At the PBEsol ΔSCF on r2SCAN geometries level, N on O's site next to Si on Ga's site in InGaZnO4 (P2/m) (Ga and Zn ordered in rows, charge +2, on the O site with 2 Ga at 1.90 Å and 2 Zn at 1.99 to 2.34 Å, atom: N with 1 O at 1.59 Å, 1 Si at 1.74 Å, 1 Ga at 2.01 Å and 1 Zn at 2.06 Å, part of the defect) (remark: such values missed their lab check; less sure, as charge may have moved towards the hole) shows a N 1s binding energy minus that of nitrogen substituting for oxygen in charge state -1 of 3.71 eV. At the DFT-r2SCAN level, a C(Si) center in quartz (SiO2) (P3221) (μ_tot(q = -1) = 1 μB, μ_tot(q = -2) = 0 μB) (remark: it has rearranged away from the named sites; one charge is never the lowest (negative U); the same atoms are lower as another defect; a lower electronic state was found; such values missed their lab check) shows a lattice relaxation energy in charge state -1, starting from the relaxed structure of charge state -2 of 2.05 eV, a S (q = -1, from the q = -2 geometry) of 62, an effective vibrational energy ħΩ of the charge -1 state along the -1/-2 configuration coordinate of 29 meV, a lattice relaxation energy in charge state -2, starting from the relaxed structure of charge state -1 of 1.73 eV, a S (q = -2, from the q = -1 geometry) of 44 and an effective vibrational energy ħΩ of the charge -2 state along the -1/-2 configuration coordinate of 34 meV.